First-principles data

r²SCAN on HSE06 geometries predicts that the Y_Al-La_Al complex in α-aluminium oxide (R-3c, no. 167) (-1 charge state, S = 1/2, symmetry close to C1) has a total spin-up minus spin-down population of the Al atoms of 0.09 electrons, a total spin-up minus spin-down population of the La atoms of 0.24 electrons, a total spin-up minus spin-down population of the O atoms of 0.37 electrons and a total spin-up minus spin-down population of the Y atoms of 0.30 electrons.
DD-PBE0 on HSE06 geometries predicts that the Li_Al-Ge_Al complex in aluminum nitride (q = +1, S = 1, approximate C1 symmetry) (remark: the ground state is unsure) has a total spin-up minus spin-down population of the Al atoms of 0.00 electrons, a total spin-up minus spin-down population of the Ge atoms of 0.00 electrons, a total spin-up minus spin-down population of the Li atoms of 0.07 electrons and a total spin-up minus spin-down population of the N atoms of 1.92 electrons.